Calculated properties

r2SCAN meta-GGA gives MgTaF6 (C2/m) an asymptotic Curie temperature of -1.6 K.
r2SCAN shifted to the HSE06 gap gives tetragonal BaCdAsF (P4/nmm) a computed onset energy in excess of the band gap Eg of 0.36 eV, a direct absorption edge (α = 10 μm⁻¹) of 2.69 eV, a linear absorption coefficient (direct transitions, 589 nm) of 2.1 per μm and a theoretical maximum power conversion efficiency of a 0.5 μm thick solar cell from direct absorption of 17.5 %.
HSE06 hybrid DFT gives rhombohedral YBi2ScO6 (R3) a computed minimum direct band gap of 4.39 eV, a computed fundamental gap including spin–orbit effects of 3.79 eV and a computed minimum direct band gap with spin-orbit coupling of 3.88 eV.
r2SCAN meta-GGA gives rhombohedral YAu4Zn2Al (R-3m) a hyperbolic window width of 0.00 eV and an interband ε2 averaged over 800–2500 nm of 47.
r2SCAN meta-GGA gives orthorhombic Y3MgN (Pmmm) an imaginary part of the interband dielectric function at 0.5 eV of 47, an imaginary part of the interband dielectric function at 0.75 eV of 29, an imaginary part of the interband dielectric function at 1 eV of 24, an imaginary part of the interband dielectric function at 1.25 eV of 15, an imaginary part of the interband dielectric function at 1.5 eV of 13 and an imaginary part of the interband dielectric function at 2 eV of 17.
r2SCAN+rVV10 shifted to the HSE06 gap predicts that orthorhombic AmBrCl (Pnma) has a n (E ∥ a, λ = 589 nm) of 2.28, a refractive index n along [010] at λ = 589 nm of 2.30 and a real part of the refractive index for E ∥ c at 589 nm of 2.26.
r2SCAN meta-GGA gives monoclinic TiVN (P2_1/c) an atomic volume of 11.2 Å3/atom.
r2SCAN meta-GGA predicts that orthorhombic La2Mg4IrPt (Amm2) has a ⟨q_Bader⟩(La) of 1.23 e, a ⟨q_Bader⟩(Mg) of 1.06 e, a ⟨q_Bader⟩(Ir) of -3.53 e and a ⟨q_Bader⟩(Pt) of -3.17 e.